First-principles data

* CaGe2 (P6_3mc): DFT (PBEsol) Voigt–Reuss–Hill shear modulus 34.38 GPa, Young's modulus E in the Hill approximation 85.23 GPa, ΔE (vs. R-3m phase) 1.31 meV atom⁻¹, Poisson's ratio (Voigt–Reuss–Hill average) 0.239, longitudinal sound velocity vl (polycrystalline) 4.742 km s⁻¹, transverse elastic wave velocity in the polycrystal 2.775 km s⁻¹
* ordered GaP0.25As0.5Sb0.25 (R3m): PET-MAD-S 1.6 (machine-learned potential) Voigt–Reuss–Hill shear modulus 39.61 GPa, Young's modulus E in the Hill approximation 98.02 GPa, elastic stiffness constant C11 119.4 GPa, elastic stiffness constant C12 36.11 GPa, elastic stiffness constant C13 28.55 GPa, elastic stiffness constant C33 134.5 GPa
* 2H-GaAs: GFN1-xTB (tight binding) Voigt–Reuss–Hill shear modulus 28.91 GPa, Young's modulus E in the Hill approximation 73.66 GPa, elastic stiffness constant C11 96.61 GPa, elastic stiffness constant C12 36.64 GPa, elastic stiffness constant C13 26.46 GPa, elastic stiffness constant C33 117.3 GPa; vs experiment: GaAs (F-43m): shear modulus 46.6 GPa, Young's modulus 117 GPa
* Ni3Co3FePd (P4mm): MACE-MPA-0 (machine-learned potential) Voigt–Reuss–Hill shear modulus 90.97 GPa, Young's modulus E in the Hill approximation 235.0 GPa, elastic stiffness constant C11 262.2 GPa, elastic stiffness constant C12 143.7 GPa, elastic stiffness constant C13 151.8 GPa, elastic stiffness constant C33 274.7 GPa
* InTe (R3m): SevenNet-0+D3(BJ) (machine-learned potential) Voigt–Reuss–Hill shear modulus 7.26 GPa, Young's modulus E in the Hill approximation 19.67 GPa, elastic stiffness constant C11 44.77 GPa, elastic stiffness constant C12 20.44 GPa, elastic stiffness constant C13 11.22 GPa, elastic stiffness constant C33 33.01 GPa
* Sc4BaSi3 (P4/mmm): SevenNet-l3i5 (machine-learned potential) Voigt–Reuss–Hill shear modulus 26.67 GPa, Young's modulus E in the Hill approximation 70.23 GPa, elastic stiffness constant C11 94.88 GPa, elastic stiffness constant C12 48.96 GPa, elastic stiffness constant C13 48.12 GPa, elastic stiffness constant C33 94.63 GPa
* Pb6MgSe7 (R-3m): GFN1-xTB (tight binding) Voigt–Reuss–Hill shear modulus 33.40 GPa, Young's modulus E in the Hill approximation 88.82 GPa, elastic stiffness constant C11 124.8 GPa, elastic stiffness constant C12 59.31 GPa, elastic stiffness constant C13 74.71 GPa, elastic stiffness constant C33 116.2 GPa
* IrRu2TiO8 (P2/m): SevenNet-0 (machine-learned potential) Voigt–Reuss–Hill shear modulus 66.03 GPa, Young's modulus E in the Hill approximation 180.9 GPa
* MgZnCl4 (C2/m): MACE-MPA-0+D3(BJ) (machine-learned potential) Voigt–Reuss–Hill shear modulus 16.40 GPa, Young's modulus E in the Hill approximation 41.73 GPa, Poisson's ratio (Voigt–Reuss–Hill average) 0.272
* SnHfSrBaO6 (P4/nmm): DFT (PBEsol) Voigt–Reuss–Hill shear modulus 101.6 GPa, Young's modulus E in the Hill approximation 252.7 GPa, energy per atom referenced to the F-43m atomic arrangement 13.01 meV atom⁻¹
* ordered ZnSe0.5Te0.5 (R3m): DFT (PBE) Voigt–Reuss–Hill shear modulus 24.54 GPa, Young's modulus E in the Hill approximation 63.22 GPa, elastic stiffness constant C11 87.26 GPa, elastic stiffness constant C12 32.67 GPa, elastic stiffness constant C13 28.13 GPa
* AuIrTi6 (Pm-3): PET-MAD-S 1.6 (machine-learned potential) Voigt–Reuss–Hill shear modulus 49.77 GPa, Young's modulus E in the Hill approximation 133.0 GPa, elastic stiffness constant C11 219.9 GPa, elastic stiffness constant C12 93.57 GPa, elastic stiffness constant C44 42.41 GPa
* YCd4BiO4 (P4/mmm): DFT-LDA Voigt–Reuss–Hill shear modulus 26.41 GPa, Young's modulus E in the Hill approximation 72.12 GPa, elastic stiffness constant C11 136.9 GPa, elastic stiffness constant C12 98.11 GPa, elastic stiffness constant C13 59.91 GPa, elastic stiffness constant C33 111.2 GPa
* bcc Ta: PET-OMAD-S (machine-learned potential) Voigt–Reuss–Hill shear modulus 25.75 GPa, Young's modulus E in the Hill approximation 73.69 GPa, elastic stiffness constant C11 205.3 GPa, elastic stiffness constant C12 163.4 GPa, elastic stiffness constant C44 29.54 GPa, Poisson's ratio (Voigt–Reuss–Hill average) 0.431; vs experiment: shear modulus 70 GPa, Young's modulus 185 GPa (annealed), C11 267 GPa (bcc), C12 154.46 GPa (cubic, single crystal, 298 K), C44 81.8 GPa (bcc, single crystal, 300 K, adiabatic), Poisson's ratio 0.34 (polycrystal, annealed, commercial purity)
* WO3 (P4/nmm): DFT (PBEsol) Voigt–Reuss–Hill shear modulus 100.0 GPa, Young's modulus E in the Hill approximation 254.7 GPa, elastic stiffness constant C11 351.4 GPa, elastic stiffness constant C12 207.5 GPa, elastic stiffness constant C13 100.2 GPa
* MgAg2Al (Fm-3m): PET-OMat-S (machine-learned potential) Voigt–Reuss–Hill shear modulus 25.56 GPa, Young's modulus E in the Hill approximation 69.11 GPa, elastic stiffness constant C11 89.34 GPa, elastic stiffness constant C12 72.13 GPa, elastic stiffness constant C44 50.86 GPa, Poisson's ratio (Voigt–Reuss–Hill average) 0.352